First-principles data

When V(N)^{×} (1-fold site) in PbN2S2 (No. 19) (40-atom supercell) is calculated with r2SCAN+rVV10, the average outward breathing displacement of the defect's nearest neighbours is -0.634 angstrom and the largest host-atom relaxation distance is 0.650 angstrom.

When WTi$_{5}$Ge$_{2}$Si$_{2}$ (#65) is calculated with HSEsol, the mean density of states in a window of roughly ±0.2 eV centred on E$_{F}$ is 0.509 states/eV per atom.

When Ta5W4Pt (P4/mmm) is calculated with r2SCAN meta-GGA, the atomic volume is 16.8 Å³/atom.

We ran HISS on the (100) surface of Al3B2As5 (I-4m2) (7.4 Å film) and found that its calculated bandgap is 1.22 eV.

We ran HSEsol on AuPt (100) (#65) (9.7 Å thick film) (remark: doubtful) and found that its mean density of states in a window of roughly ±0.2 eV centred on E$_{F}$ is 0.421 states/eV per atom.

We ran rVV10 on a neutral Al vacancy (12-fold site) in NiCuAl4 (P-3m1) (24-atom cell) and found that its mean density of states in a window of roughly ±0.4 eV centred on E$_{F}$ is 0.396 states/eV per atom.

We ran GGA-PBEsol on a Ni$_{In}$ center in wolframite-type indium tantalate (1 in every 4 substituted) (remark: doubtful) and found that its calculated largest energy gap near the Fermi level is 1.592 eV.

We ran HISS on PdLa$_{3}$ (100) (#62) (7.2 Å thick film) (remark: doubtful: it includes the strain energy of another functional's geometry) and found that its γ$_{surf}$ is 0.84 J m⁻².